tetragonal bismuth oxytelluride (space group I4/mmm), uniaxial [110] strain of +1%, laterally clamped | HSE06 | mean distance to the nearest neighbour: 2.555 Å | shortest distance from O to its first shell of neighbours: 2.337 Å | longest distance from O to its first shell of neighbours: 2.337 Å
hexagonal Hf<sub>3</sub>IrPdIn<sub>3</sub> (space group P-6), with the lattice vectors of Ti<sub>3</sub>IrPdIn<sub>3</sub> | r2SCAN | mean distance to the nearest neighbour: 2.757 Å | mean distance from the Hf site to its 12 nearest neighbours: 2.933 Å
monoclinic V<sub>2</sub>Co<sub>3</sub>Pd (space group C2), with the lattice vectors of V<sub>2</sub>Co<sub>3</sub>Ni | PBEsol | mean distance to the nearest neighbour: 2.439 Å | mean distance from the Pd site to its 12 nearest neighbours: 2.497 Å
tetragonal NiPtAl<sub>2</sub> (space group P4/mmm), +1.5% [100]/[001] shear strain | r2SCAN | mean distance to the nearest neighbour: 2.566 Å | shortest distance from Ni to its first shell of neighbours: 2.566 Å | longest distance from Ni to its first shell of neighbours: 3.203 Å